Computed values

Q: What does r2SCAN give for Cu8In3Sn (R3m, No. 160)?
A: The imaginary part of the interband dielectric function at 3 eV is 9.4 and the imaginary part of the interband dielectric function at 5 eV is 7.0.

Q: What does r2SCAN give for TaNbInC (P-6m2, No. 187)?
A: The imaginary part of the interband dielectric function at 3 eV is 20 and the imaginary part of the interband dielectric function at 5 eV is 12.